gaseous PbH2
functional: PBE0-D3(BJ)
Pb-H bond distance, center to ligand: 1.840 angstrom
intrinsic atomic orbital (IAO) charge of the central Pb atom: 0.32 e
net Bader charge on the Pb center: 0.74 e

4H-SiC [P6_3mc, #186], V_Si–P_Si center, 4H polytype, charge -1, spin 1, on the hexagonal site of Si and the quasi-cubic site of Si, about Cs symmetry, nucleus: Si with 4 C at 1.82 to 1.92 Å, 3.68 Å from the atom with the most spin
functional: hybrid DFT (HSE06)
atomic spin population (Voronoi partitioning): 0.001 electrons
spin-up minus spin-down s occupation in the atom's PAW sphere: -0.002 electrons
p-orbital spin population in the atom's PAW sphere: -0.005 electrons
d-projected spin magnetization within the atom's PAW sphere: 0.006 electrons

Mo(C2H4)Cl4* dissociation into MoCl4* and C2H4* on Mo(110)
functional: RPBE//rev-vdW-DF2
remark: no saddle was found on the path
energy barrier of the proposed pathway from the adsorbed reactant: 0.04 eV

gas-phase reaction SnMe3(NHiPr) → SnHMe3 + HN=CMe2
functional: ωB97M(2)//PBE0-D3(BJ)
remark: not checked against measurements
one-step activation enthalpy at 298 K: 237.7 kJ mol⁻¹

bare (111)-oriented silver surface, ordered monolayer of the phosphonic acid C12H27O3P (R-PO(OH)2 → RPO3H* + ½ H2, R = dodecyl), coverage 4.63 molecules nm⁻², 1 per surface cell
functional: rev-vdW-DF2
remark: this kind of calculation missed its lab check; such tilts were far too large
chain tilt angle from the surface normal: 38 °

CoSi2, (375) surface, fluorite-type, no reconstruction, stepped surface with (111) terraces ending in a full Si-Co-Si layer, edge termination ranked most stable by PBEsol at the midpoint of the chemical potential range, minimum coordination number 5 (on Si), 1 extra Si atom per period with respect to the crystal and its terraces
functional: RPBE on rescaled PBEsol geometries
remark: not checked against measurements
γ_surf (chemical potentials midway between the pure elements' limits): 1.57 J/m²

surface reaction C5H4(C2H5)* → cyclo[C(CH2CH2)CHCHCHCH]* + H* on the (10-11) facet of Ru
functional: RPBE//rev-vdW-DF2
remark: not checked against measurements
reaction energy with each species adsorbed separately: -0.12 eV

(111) face of germanium with one hydrogen atom chemisorbed on each outermost atom, band of the Ge-H stretch of GeH bonded to three Ge (9 modes per cell), cell area 1.2 nm²
functional: DFT (PBEsol)
mean internuclear distance r of the bonds taking part in the stretch: 1.553 angstrom